DFT results

r2SCAN+rVV10 predicts that the reaction Si2H6(g) → Si2H5* + H* (dissociative adsorption) at the two atoms of one dimer (bare Si and bare Si) on Si(001)-(2×1) with all other surface sites capped by Br (surface supercell of 2.36 nm²) has a d_Si-Si (new bond, final state) of 2.36 Å and a bond distance of the new H-Si bond in the product state of 1.49 Å.